DFT results

Calculations on NiAuSn₂ (space group #164) with r²SCAN+rVV10 yield a formation energy from the elements of -0.22 eV/atom.
Calculations on AgInGa₄S₄Se₄ (space group #111) with SevenNet-0 (machine-learned potential) yield a formation energy from the elements of -0.57 eV/atom.